Crystal; Symmetry; Method; Shear modulus [GPa]; Modulus of elasticity [GPa]
Ga5Rh4Fe; #123; DFT-r2SCAN; 76; 200
V3Mg2CuCaKO12; #15; r2SCAN+U; 41.6; 109
Sr2BiOsO6; C2/m; DFT-r2SCAN; 34; 96
FeTiSbO6; P42nm; r2SCAN+U; 108; 278